Computed values

With rev-vdW-DF2//r²SCAN+rVV10, we obtain for the removal of one surface atom as Ni(g) on H adsorbed on clean Ni(110), coverage 23.6 nm⁻² (0.68 nm² slab cell) (remark: not checked against measurements; an upper bound; its electronic state is in doubt) a ΔE_removal at the most favorable site found, with any ligands drawn from the surface of 5.26 eV.
Calculations on the recoil ejection of SiCl from the surface of Cl-covered Si(111) with one Cl adsorbed on each first-layer Si atom (recoil group: whole SiCl, direction: outward normal, Si-Si bonds to surface: 3, depth of group's Si below highest atom: 2.06 Å, cell: 1.15 nm², temperature: 0 K) with r²SCAN molecular dynamics (remark: this method missed its lab check on differences between elements' cohesive energies; the threshold for a recoil of one of its atoms alone could be quite different) yield a recoil energy at the ejection threshold of 8.37 eV and a threshold recoil energy / frozen-atom removal energy of 1.36.
Calculations on the gas-phase reaction SbF2 → SbF + F with a collision-limit estimate on CCSD(T)//PBE0-D3(BJ) (remark: not checked against measurements) yield a log10 k∞ (s⁻¹), upper bound, 200 °C of -31.8, a log10 k∞ (s⁻¹), upper bound, 300 °C of -23.4 and a log10 k∞ (s⁻¹), upper bound, 400 °C of -17.6.
With LDA on r²SCAN+rVV10 geometries, we obtain for a vacuum-separated Hf0.5Zr0.5O2 (111) slab containing 5 cation layers and constructed from the monoclinic structure (space group P21/c) (plane-by-plane Hf/Zr ordering, uncovered surfaces) (remark: not checked against measurements) a surface energy σ (mean of both faces) of 1.58 J m⁻², an energy difference E − Em (m: bulk monoclinic P21/c phase) of 482.6 meV per cation and a magnitude of the vacuum potential step across the slab of 0.01 eV.
Calculations on an O atom (neighbours Ga at 1.84 Å (which has 4 O), Zn at 1.98 Å (4 O), In at 2.17 Å (5 O), Ga at 2.27 Å (5 O)) in InGaZnO4 (amorphous, low density, 5.53 g/cm³) (sample 1, generated by quenching, no defect introduced, smeared by 1 eV, energy axis anchored to the peak position measured for ZnO) with r²SCAN with a full core hole (remark: not checked against measurements; a learned potential made the glass) yield an O K-edge XAS peak cross-section (1st of 3 peaks) of 1.19 Mb, a σ_abs at O K-edge peak 2 of 3 of 0.59 Mb and an O K-edge NEXAFS cross section at the 3rd of 3 maxima of 0.64 Mb.
With harmonic transition-state theory on rev-vdW-DF2, we obtain for the reaction Ru(EtCp)(dmpd)* + O* → Ru(cyclo[C(CHCH3)CHCHCHCH])(dmpd)* + OH* on Ru(0001) (dmpd: 2,4-dimethylpentadienyl) (remark: this method missed its lab check on barriers; an adsorbed state has a lower form, perhaps behind a barrier; no saddle, and the path may rise further) a log10 of the forward rate constant in s⁻¹ at 200 °C, per site at unit coverages of -1.2, a log10 of the forward rate constant in s⁻¹ at 300 °C, per site at unit coverages of 1.2 and a log10 of the forward rate constant in s⁻¹ at 400 °C, per site at unit coverages of 2.9.
With DFT (PBEsol), we obtain for structurally amorphous PdSi (generated by melt quenching) (remark: a learned potential made the glass) a typical distance from each Pd atom to its closest Pd neighbor of 2.78 Å, a representative nearest-Si distance for Pd atoms of 2.40 Å and a typical distance from each Si atom to its closest Si neighbor of 2.50 Å.
Calculations on the gas-phase dissociative ionization e⁻ + Si(OH)2(OEt)2 → Si(OH)(OEt)2⁺ + OH + 2 e⁻ with ωB97M-V//ωB97X-D3(BJ) (remark: not checked against measurements) yield a thermochemical threshold at 0 K of 11.87 eV.
With scalar-relativistic ωB97M-V, we obtain for the isolated neutral Sr–Bi diatomic system (lowest-lying state found, measured from the free-atom dissociation limit) (remark: not checked against measurements; lacks spin-orbit coupling, which matters here) a pair interaction energy at an interatomic distance of 1.8 Å of 15.68 eV, a pair interaction energy at an interatomic distance of 2 Å of 7.582 eV, a pair interaction energy at an interatomic distance of 2.2 Å of 3.387 eV, a pair interaction energy at an interatomic distance of 2.4 Å of 1.299 eV, a pair interaction energy at an interatomic distance of 2.6 Å of 0.132 eV and a pair interaction energy at an interatomic distance of 2.8 Å of -0.464 eV.
Calculations on the reaction Mo(CO)6 → Mo(CO)5* + CO at a full inhibitor layer of benzotriazole (bound by benzotriazole + OH* → C6H4N3* + H2O; 2.1 per nm²) on a-SiO2 slab with 4.1 surface OH per nm² (1.45 nm² supercell, gas pressure 10 Pa) with transition-state theory on rev-vdW-DF2//r²SCAN+rVV10 (remark: not checked against measurements; one patch of a glass that a learned potential made; the slab has a lower form; with estimated vibrations) yield an Ea(from adsorbed state, 250 °C) in the Arrhenius rate law of 1.42 eV, a log10 k_fwd (k_fwd in s⁻¹, adsorbed reactant) at 250 °C of -1.5, a log10 of the back-reaction rate constant in s⁻¹ at 250 °C of 8.0, a −kB d ln k_des/d(1/T) of the gaseous product at 250 °C of 0.11 eV, a base-10 logarithm of the product desorption rate constant in s⁻¹ at 250 °C of 12.5 and a log10 of the reactive sticking coefficient at 250 °C of -13.4.
Calculations on a C atom (bonded to 3 H and Al) of intact adsorbed AlMe3 on bare (100) face of TiN (θ = 0.86 nm⁻²) with r²SCAN+rVV10 yield a bonded C–H distance of 1.10 Å, a bonded C–Al distance of 1.98 Å and a height relative to the topmost heavy atom of the surface before adsorption of 2.9 Å.
With DFT (r2SCAN), we obtain for off-center O on W's site in W5Si3 (I4/mcm) (the 4b W site) a defect relaxation volume (192-site supercell) of -2.7 Å^3, a d_min(defect–W) of 2.02 Å, a distance of the O defect atom from the centre of its site of 1.32 Å and a Bader charge of the O defect atom of -1.19 e.
With transition-state theory on ωB97M-V//r²SCAN+rVV10, we obtain for the reaction OH* + SiMe3(NHSiMe3) → hmds* + H2O (SiMe3(NHSiMe3) = hexamethyldisilazane) on amorphous HfO2 with 6.7 OH per nm² (1.19 nm² cell, gas at 10 Pa) (remark: r2SCAN+rVV10 missed its lab check on sticking probabilities; one patch of a glass that a learned potential made; with estimated vibrations) a log10 k_fwd (k_fwd in s⁻¹, adsorbed reactant) at 250 °C of 1.3.
Calculations on iron-doped o-HfO2 (Pbcn), dopant content 18.8% of cation sites, compensating oxygen-vacancy content 4.69% of oxygen sites (stress-free, Hf26Fe6O61 SQS supercell, one configuration) with r²SCAN+rVV10 yield an average Bader charge per Fe atom of 1.84 e, an average Bader charge per Hf atom of 2.73 e and an average Bader charge per O atom of -1.34 e.
With r²SCAN ΔSCF, we obtain for the C_{S}–C_{S} pair in tungstenite (tungsten disulphide) (P63/mmc) (2H polytype, at the measured lattice, charge -2, atom: W with 2 C at 2.03 Å and 4 S at 2.39 Å, 2.0 Å from the defect) (remark: such values missed their lab check, which had only other elements) a W 4f core-level shift relative to the perfect crystal of -1.35 eV, an initial-state W 4f binding-energy shift with respect to the pristine crystal of -1.42 eV and a final-state term of the W 4f CLS (referenced to the defect-free bulk) of 0.07 eV.
With HSE06 on r²SCAN geometries, we obtain for an O atom (bonded to 2 In and 2 Zn; 3.70 Å from the defect) at interstitial H (charge +1; as a hydroxyl; nearest metals Zn at 2.4 Å, In at 2.5 Å, Zn at 2.6 Å, In at 2.7 Å and Zn at 2.7 Å) in In-Zn-O in the amorphous phase (In:Zn at. ratio 1:1) (remark: such values missed their lab check; a learned potential made the glass; includes a lasting rearrangement of the glass) a ¹⁷O NMR quadrupolar coupling parameter C_Q of -1.68 MHz.